DFT results

With TASK, we obtain for C9H8ClNO3 (P-1) (at 6 GPa) (remark: doubtful) a hole conductivity effective mass (directional harmonic mean) of 3.420 m_0.
With rVV10, we obtain for CBr2S4 (Pna21) a hole conductivity effective mass (directional harmonic mean) of 1.915 m_0.